Calculated properties

Cl substituting for Si at the coincidence interface of Si-terminated NiSi2(111) with N-terminated TiN(111), one solute atom per 0.88 nm², matched at 7:12 surface cells, rotated by 10.9°, TiN strained by -2.8% and -2.8% / DFT (PBEsol) (remark: not checked against measurements; an idealized interface, with no sites tried inside the TiN; the solute relaxes over 1 Å off that site) / segregation energy at the most stable site, relative to a substitutional site in bulk NiSi$_{2}$ (negative = favorable segregation): -1.40 eV
crystalline InGaZnO$_{4}$ (R3m) at a substitutional Ce doping level of 1.4×10²¹/cm³ (Zn-site fraction 11.1%), gallium and zinc occupying different crystal layers, neutral dopant superlattice, r2SCAN cell parameters of the undoped host, SOC excluded / DFT (r2SCAN) (remark: not checked against measurements) / rms electron–impurity matrix element times supercell volume at momentum transfer 0.73 Å⁻¹, 1.51 eV from the band edge: 6 eV Å³
amorphous InGa$_{3}$Zn$_{2}$O$_{8}$ with an amorphous Al$_{2}$O$_{3}$ overlayer, O atom (bonded to 1 Al at 1.81 Å, 1 Ga at 1.82 Å and 1 In at 2.24 Å; 1.9 Å from the defect's centre; 0.6 Å into the amorphous InGa3Zn2O8 from the interface) at an O vacancy (charge +2; 0.2 Å into the amorphous InGa3Zn2O8 from the interface) in a stack / HSE06 ΔSCF (remark: atoms' shifts narrowly missed their lab check; one small model of the interface; includes a wider rearrangement of the stack) / O 1s chemical shift from the average binding energy in the bulk-like region of the amorphous InGa$_{3}$Zn$_{2}$O$_{8}$ in the absence of the defect: 0.61 eV
a Ge dangling bond (backed by two Ge and one O) with added Cl near the interface of Al2O3 on Ge(001), 0.2 Å into the Ge from interface 2, the lower (001) face of Ge against Al2O3 / DFT (r2SCAN) (remark: one site in one model; shallow levels aren't counted; a lower structure may be missing) / charge state stable for all Fermi levels in the Ge band gap: 0.00 e
monoclinic ZrO2 (P21/c), Ti on Zr's site, net spin 1 μB at charge +1 and 0 μB at charge 0 / HISS (remark: the same atoms are lower as another defect; from an extrapolated curve; such barriers missed their lab check, and real ones can be far lower) / Marcus barrier for conduction-band electron capture by the +1 charge state: 2.29 eV
amorphous GaZnO_x (Ga/Zn = 1/1), O atom (neighbours Ga at 1.83 Å (which has 4 O), Ga at 1.90 Å (4 O), Zn at 1.98 Å (4 O); 3.75 Å from the defect) at an O vacancy (charge 0; the missing O was bonded to 2 Ga and 2 Zn; nearest metals Ga at 1.2 Å, Ga at 1.6 Å, Zn at 2.4 Å, Zn at 2.4 Å and Zn at 3.4 Å) / r2SCAN with half a core hole (remark: such values missed their lab check; a learned potential made the glass) / O K-edge onset energy relative to that of the same atom in the defect-free cell: -0.39 eV / O K-edge XANES centroid shift (same atom, with defect minus without): 0.56 eV
the gas-phase insertion AlH(CH3)2 + SiHCl → Al(SiH2Cl)(CH3)2 / PBE0-D3(BJ)//ωB97X-D3(BJ) / ΔH of reaction at 298 K: -206.6 kJ/mol
Ge(100)-(2×1), with one SH and one H on each dimer, and every SH on the same side of the row, band of the Ge-H stretch of GeH bonded to three Ge (4 modes per cell) at the reacting site after the step S-H* + HfCl4 → S-HfCl3* + HCl, 1.3 nm² cell / rev-vdW-DF2 (remark: the product may have lower forms) / ⟨d⟩ of the stretching bonds: 1.548 Å
amorphous InZnO_x (In/Zn = 2/1), O atom (bonded to 2 In and 2 Zn at 1.96 to 2.42 Å), pristine, quenched model 7 / r2SCAN with semicore states (remark: such values missed their lab check; a learned potential made the glass) / ¹⁷O quadrupole coupling C_Q (eQV_zz/h): -1.64 MHz
SiCl$_{4}$ adsorbed on Si-terminated MnP-type RhSi(011) (axes b < a < c) precovered with 7.6 Cl per nm², surface cell area 1.58 nm² / RPBE//rev-vdW-DF2 (remark: the same calculation in rev-vdW-DF2 missed its lab check on clean surfaces) / adsorption energy ΔE$_{ads}$ (exothermic negative): 0.18 eV / shift in adsorption energy vs. the clean surface (positive if weaker): -0.10 eV
hydroxyl-covered monoclinic HfO$_{2}$(001) with a bridging OH density of 7.6 × 10¹⁴ cm⁻², surface O atom (bonded to H and 2 Hf, and to Hf of the adsorbate; 0.2 Å above the adsorbate-free surface's top heavy atom) beside the adsorbed product of the step O-HfCl3* + H2O → O-HfCl2(OH)* + HCl (earlier: HfCl4 binds at O-H and loses Cl as HCl), coverage 0.95 × 10¹⁴ cm⁻² / r2SCAN on r2SCAN+rVV10 geometries (remark: the product may have lower forms) / Bader effective charge of oxygen in the ground state: -1.36 e / QTAIM charge of O in the presence of the core hole, including the hole's charge: -0.87 e
trigonal tellurium, P interstitial / DD-RSH-CAM (remark: an unsure finite-size correction; a lower state may be missing; spin-orbit coupling matters here, and is left out; this method missed its lab check) / E$_{CBM}$ - E(+/-): 0.17 eV
(111) face of bare iridium, ordered monolayer of the carboxylic acid C7HF5O2 (R-COOH → RCOO* + ½ H2, R = pentafluorophenyl) / r2SCAN+rVV10 on rev-vdW-DF2 geometries (remark: not checked against measurements; a thicker slab probably binds a little more strongly; a small difference, which magnifies errors) / grafting energy per additional molecule between grafting densities of 2.62 and 3.14 nm⁻² (negative = favourable): -2.2 eV / grafting energy per additional molecule between grafting densities of 3.14 and 3.93 nm⁻² (negative = favourable): -1.7 eV
α-cristobalite SiO$_{2}$(101) with 4.9 NH$_{2}$ per nm², etch step (*O)3Si(NH2) + HF(g) + H2O(g) → (*O)3SiF + H2O(g) + NH3(g) (HF replacing NH2, with H2O as the proton's relay), 1.63 nm² surface cell / r2SCAN+rVV10 (remark: the surface is metastable, as it has a lower form) / change in outward dipole moment per cell after the reaction step and removal of any gaseous product, relative to the surface before the step: -0.32 e Å
clean (0001)-oriented α-Al$_{2}$O$_{3}$ surface, N atom (bonded to 2 C and Ta) of intact adsorbed Ta(NtBu)(NEt2)3, coverage 0.73 × 10¹⁴ cm⁻² / HSE06 ΔSCF on r2SCAN+rVV10 geometries (remark: not checked against measurements; partly dissociated, with a bond stretched by over 18%) / ΔE$_{B}$(N 1s) w.r.t. N bonded to 2 C and Ta in gas-phase Ta(NtBu)(NEt2)3: 0.41 eV
Si$_{0.5}$Ge$_{0.5}$(100)-2×1 with one H saturating the dangling bond of each dimer atom, etch step H2O2(g) → H2O (near the surface, with no covalent bond to it) + O (on the site's neighbour Si and a further Si), with the surface's Si-Si parted (the first reaction of H2O2 near the Ge-Si back bond of (*Ge)(*Si)(*SiH)GeH), near the site: one Si that starts bonded to Si at 2.34, Si at 2.36, Si at 2.39 and Ge at 2.40 Å, 1.22 nm² cell / transition-state theory on RPBE//r2SCAN+rVV10 (remark: r2SCAN+rVV10 missed its lab check on barriers; another bond may react more easily; one random arrangement of the alloy) / common logarithm of the rate in s⁻¹ per empty site for crossing the barrier from the gas at 1 Torr and 25 °C: -14.6 / common logarithm of the rate in s⁻¹ per empty site for crossing the barrier from the gas at 1 Torr and 250 °C: -7.4 / common logarithm of the rate in s⁻¹ per empty site for crossing the barrier from the gas at 1 Torr and 600 °C: -3.4
bare Pt(111), ordered monolayer of the phosphonic acid C6H7O3P (R-PO(OH)2 → RPO3* + H2, R = phenyl) / rev-vdW-DF2 (remark: not checked against measurements; a small difference, which magnifies errors) / grafting energy per additional molecule between grafting densities of 3.75 and 4.28 nm⁻² (negative = favourable): -0.7 eV / grafting energy per additional molecule between grafting densities of 4.28 and 5.00 nm⁻² (negative = favourable): -0.3 eV
tantalum heminitride (Ta$_{2}$N) (P$\bar{3}$1m, #162), Ca diffusion by exchange with a vacancy, substitutional on the Ta site, paired with V_Ta / PBEsol on r2SCAN geometries (remark: not checked against measurements; activation energies built on it missed their lab check) / migration energy in the (001) plane: 3.94 eV / E$_{m}$ (3D), upper bound: 4.44 eV / highest transition-state energy among the impurity hops, referenced to the ground-state impurity–vacancy complex: 2.13 eV
Pd$_{2}$Al$_{3}$ (P$\bar{3}$m1, #164), isolated 1.03 nm thick (0001) slab, slab of 10 atomic layers cleaved to leave Al 1.02 Å above the underlying Pd plane on each face / DFT (r2SCAN) / separation of atomic planes 1 and 2 from the top after relaxation: 0.854 Å / separation of atomic planes 2 and 3 from the top after relaxation: 0.719 Å / separation of atomic planes 3 and 4 from the top after relaxation: 0.986 Å
amorphous InGa$_{3}$Zn$_{2}$O$_{8}$ with an amorphous HfO$_{2}$ overlayer, O atom (bonded to 2 Ga at 1.84 to 1.93 Å and 1 Hf at 2.14 Å; 3.2 Å from the defect's centre; 0.6 Å into the amorphous InGa3Zn2O8 from the interface) at a Ga vacancy with added H (charge -2; 3.0 Å into the amorphous InGa3Zn2O8 from the interface) in a stack / r2SCAN ΔSCF on HSE06 geometries (remark: atoms' shifts narrowly missed their lab check; one small model of the interface; includes a wider rearrangement of the stack; an unsure alignment) / ΔE$_{B}$(O 1s) relative to the same atom in the defect-free system: 0.35 eV
acid-hydrolytic rupture of the Si–N linkage of Si(NH$_{2}$)$_{3}$-NH$_{2}$ (a molecular model of silicon nitride) by H$_{3}$O⁺ in aqueous media, 4 additional explicit water molecules, 1 M etchant, associative mechanism / ωB97M-V/SMD//B3LYP-D4 (remark: this method missed its lab check; in ωB97M-V/SMD it lies below a neighboring minimum, so is no barrier from that side) / ΔG(separated reactants → TS2) at 25 °C (H transfer): -20.2 kJ/mol / Gibbs energy ΔG of transition state 3 (involving 2 hydrogen transfers) at 25 °C referenced to the reactants at infinite separation: -14.2 kJ/mol
a-In–Ga–Zn–O with cation ratio In:Ga:Zn = 4:1:1, Zn atom (bonded to 4 O; 3.85 Å from the defect) at an O vacancy holding one H (charge +1; as H on metal; the missing O was bonded to 3 In and 1 Zn; nearest metals In at 2.2 Å, In at 2.3 Å, Zn at 2.5 Å, In at 2.6 Å and Ga at 3.3 Å) / DFT (r2SCAN) (remark: such values missed their lab check; a learned potential made the glass) / C_Q (e²qQ/h) of ⁶⁷Zn: -30.3 MHz / EFG asymmetry parameter η: 0.64
gas-phase reaction Al(SiH3)Cl2 → Al(SiH3)Cl + Cl / a collision-limit estimate on CCSD(T)//PBE0-D3(BJ) (remark: not checked against measurements) / upper bound on log10(k∞/s⁻¹) at 200 °C: -36.2 / upper bound on log10(k∞/s⁻¹) at 300 °C: -26.9 / upper bound on log10(k∞/s⁻¹) at 400 °C: -20.4
amorphous GaZnO_x (Ga/Zn = 5/1), O atom (neighbours Ga at 1.82 Å (which has 4 O), Ga at 1.88 Å (4 O), Zn at 1.99 Å (4 O)), pristine, quenched model 3, 1 eV broadening, energies calibrated against the measured ZnO peak / LAK with a full core hole on r2SCAN geometries (remark: such values missed their lab check; a learned potential made the glass) / oxygen K-edge XAS onset (0.25 Mb cross-section threshold): 532.71 eV / O K-edge XAS centroid (528–548 eV): 538.66 eV / O K-edge NEXAFS peak position (1st of 4): 534.3 eV / O K-edge photoabsorption peak location (no. 2 of 4): 537.1 eV / energy of the 3rd of 4 absorption maxima at the oxygen K edge: 543.6 eV / O K-edge XAS peak position (4th of 4 peaks): 546.2 eV
rutile tin(IV) oxide (P4$_{2}$/mnm, #136), Nb–vacancy defect pair (Nb$_{\mathrm{Sn}}$–V$_{\mathrm{Sn}}$), charge -2, spin 1/2, about C1 symmetry, nucleus: Nb with 6 O at 1.80 to 2.17 Å, part of the defect, 5.02 Å from the atom with the most spin / DD-PBE0 on HSE06 geometries (remark: transition-metal guests' couplings missed their lab check) / ⁹³Nb isotropic hyperfine coupling constant: -0.14 MHz / anisotropic hyperfine constant b of ⁹³Nb (A∥ = a + 2b): 0.15 MHz
bare (0001) β-Si$_{3}$N$_{4}$, C atom (in C12H9Co2O6; bonded to 2 C and 2 Co) of reacted dicobalt hexacarbonyl tert-butylacetylene (split into C12H9Co2O6 (on N and Si) and H (on N)), coverage 0.67 × 10¹⁴ cm⁻² / PBEsol ΔSCF on r2SCAN+rVV10 geometries (remark: its lab check passed, but had no case like this; the surface is metastable, as it has a lower form; other products may be lower) / E$_{B}$(C 1s) (adsorbate-free surface E$_{vac}$ = 0, calibrated to one experimental line): 289.69 eV
N3≡Ga• dangling bond near the SiO$_{2}$/GaN polar-face interfaces, 0.7 Å into the GaN from interface 1, the Ga face, (0001), of GaN against SiO2, total charge 0, reaction: Ga• + H2S → Ga-SH + H / r2SCAN+rVV10 (remark: one path at one site in one model; the released atom ends up bonded, not free; not checked against measurements) / reaction energy: 0.66 eV
rock salt AlN with Zn on 8.33% of the cation sites and Ge on 8.33% of the cation sites, stress-free, one quasi-random Al40Zn4Ge4N48 cell / r2SCAN+rVV10 / unit-cell volume per cation site: 16.85 Å3
zirconium(IV) silicate (ZrSiO$_{4}$) (I4$_{1}$/amd, #141), La–Y defect pair (La$_{\mathrm{Zr}}$–Y$_{\mathrm{Zr}}$), charge 0, spin 1, about C1 symmetry, nucleus: La with 8 O at 2.30 to 2.48 Å, part of the defect, 4.85 Å from the atom with the most spin / PBEsol on HSE06 geometries (remark: the defect's images may have set the spin's place; the isotropic part lacks core polarization) / isotropic hyperfine constant a$_{iso}$ of ¹³⁹La: 6.56 MHz / b(¹³⁹La) (A∥ = a$_{iso}$ + 2b): 17.1 MHz
Os2Al3 (I4/mmm), free-standing 2.83 nm thick (001) film, 20 atomic layers, both faces Al-terminated and cut 1.26 Å above the next Os layer, 300 K, current along [010] / PBEsol on rescaled r2SCAN geometries (remark: not checked against measurements) / ballistic conductance per unit width: 19.7 G₀/nm / Sharvin conductance per unit area: 0.539 ×10¹⁵ S/m² / ratio of ballistic conductance per cross-sectional area to that of the bulk: 0.966 / conductivity relative to bulk at the same constant relaxation time: 1.01
H interstitial in amorphous In-Ti-O (In:Ti = 5:1), 155-atom supercell, sample 5 / HSE06 (relaxed in HSE06) (remark: a learned potential made the glass; not checked against measurements; the RPA puts such levels lower in energy) / charge transition level ε(+1/-1) below the CBM using the lowest-energy site of each charge state (-1 state restricted to the hydride): -0.88 eV / E$_{C}$ − ε(+1/-1) with each charge state at its lowest-energy site: -0.53 eV
hydrogenated amorphous Si network (H$_{12}$Si$_{108}$) in which 10% of the atoms are H, reaction Si-H + HBr → Si-Br + H2 of one molecule with one Si-H bond, at one 1.5 Å bond picked for a low product, with the attacked Si bonded to 1 H and 3 Si, and the leaving H to 1 Si, in the product / r2SCAN+rVV10 (remark: a learned potential made the glass) / QTAIM charge of the attacked Si center: 0.44 e / Bader effective charge of the Br atom originating from the molecule: -0.67 e